DFT results

Task: estimate the Boltzmann equation in r2SCAN result for La3AlO6 (space group Cmc2_1).
Answer: wave-like tunneling fraction of the lattice thermal conductivity at 300 K from the Boltzmann transport equation with r2SCAN 12.46 %, max/min LTC anisotropy at 300 K (DFT-r2SCAN + BTE) 1.79, r2SCAN BTE phonon thermal conductivity κph in the direction of poorest heat conduction at 300 K 2.29 W m⁻¹ K⁻¹, ⟨Γ/ω⟩ (phonon BTE, r2SCAN, 300 K) 2.52 % and average lattice thermal conductivity at 300 K (r2SCAN) 3.1 W m⁻¹ K⁻¹